{"compound": "interstitial H near the orthorhombic HfO₂(100)/amorphous Al₂O₃ interface", "system": "6.3 Å into the orthorhombic HfO2 from interface 2, bonded to 1 O at charge +1, bonded to 2 Hf at charge -1, Fermi level at the VBM of orthorhombic HfO2, against H2 molecules", "method": "HISS", "remark": "one site in one model; its depth differs with its charge; not checked against measurements", "E_form(q = +1) [eV]": -3.44}
{"compound": "cubic Y2O3", "space_group": "Ia-3", "system": "Ge on Y's site next to Si on Y's site, charge +1, spin 1/2, on the Y site with 6 O at a mean 2.28 Å and the Y site with 6 O at a mean 2.28 Å, about C1 symmetry, nucleus: Y with 6 O at 2.25 to 2.37 Å, 3.79 Å from the atom with the most spin", "method": "PBEsol on HSE06 geometries", "remark": "this charge is never the stable one", "atomic spin population (Voronoi partitioning) [electrons]": 0.008}
{"compound": "BPSG with an atomic ratio B:P:Si = 3:2:14 (modeled as Si₂₈B₆P₄O₇₅)", "system": "reaction P-O + CH3OH → P-OCH3 + H-O of one molecule with one P-O bond, at one 1.57 Å bond picked as typical, with the attacked P bonded to 4 O, and the leaving O to 1 P and 1 Si at an angle of 123° to the bond", "method": "r2SCAN+rVV10", "remark": "the glass is a bond-switching model", "ZPE correction to the energy of the reactant complex (relative to the isolated molecule and pristine glass) [eV]": 0.08, "ZPE correction to the TS energy (relative to the gas-phase molecule and the empty glass) [eV]": -0.01, "zero-point vibrational energy correction to the reaction energy (isolated molecule and bare glass as reactants) [eV]": 0.08}
{"compound": "4H-carborundum", "system": "Ru interstitial defect, net spin 1 μB at charge +1 and 0 μB at charge 0, in a metastable form at charge 0", "method": "DFT (r2SCAN)", "remark": "one charge is never the lowest (negative U); a lower electronic state was found; such values missed their lab check", "luminescence band width at 0 K for capture of a hole by the defect with charge 0 [eV]": 0.35}
{"compound": "Ta-doped cubic SrTiO₃ (Pm-3m) with 6.25% of the Ti sites substituted (1.0×10²¹ cm⁻³)", "system": "periodic array of neutral dopants, at the undoped r2SCAN lattice, no spin-orbit coupling", "method": "LAK on r2SCAN geometries", "remark": "not checked against measurements; forms that distort the whole host were lower", "Fermi energy EF above the conduction-band minimum (CBM) [eV]": 0.152}
{"compound": "SiO₂/GaN (polar faces)", "system": "Ga atom (bonded to 3 N at 1.96 to 2.00 Å; 0.0 Å from the defect's centre; 0.7 Å into the GaN from the interface at the Ga face (0001) of GaN) at a Ga dangling bond (backed by three N) (charge 0; spin moment 1 μB; 0.7 Å into the GaN from the interface at the Ga face (0001) of GaN) in a stack", "method": "PBEsol ΔSCF on HSE06 geometries", "remark": "atoms' shifts narrowly missed their lab check; one small model of the interface", "initial-state part of ΔEB(Ga 2p) w.r.t. the mean EB of interior sites in GaN with the defect absent [eV]": -0.26, "core-hole relaxation part of the Ga 2p chemical shift with respect to the mean line inside the defect-free GaN [eV]": -0.17}
{"compound": "gallium mononitride (GaN)", "space_group": "P6₃mc, No. 186", "system": "Na_i at a pure-edge threading dislocation with b = 1/3⟨11-20⟩, Burgers vector 1/3⟨11-20⟩, line along [0001], glide plane (1-100), core structure: 5/7 ring, one defect per 10.4 Å of line", "method": "HSE06 on r2SCAN geometries", "remark": "the same calculation in r2SCAN missed its lab check in Si", "defect–dislocation binding energy at EF = EV + 1.6 eV, positive for attraction [eV]": 3.27, "defect–dislocation binding energy at EF = EV + 2.8 eV, positive for attraction [eV]": 4.62}
{"compound": "reaction AlCl₂* + CuI* → AlCl₂I* + Cu* on Al/Cu-terminated η2-CuAl(001) (axes b < c < a)", "method": "harmonic transition-state theory on RPBE//rev-vdW-DF2", "remark": "the saddle is only one stage's, and another may be higher; DFT didn't follow the whole path", "log10(kf/s⁻¹) at 200 °C, per site at unit coverages": 8.8, "log10(kf/s⁻¹) at 300 °C, per site at unit coverages": 9.4, "log10(kf/s⁻¹) at 400 °C, per site at unit coverages": 9.9, "log10 of the backward rate constant in site⁻¹ s⁻¹ at 300 °C and unit coverages": 11.5}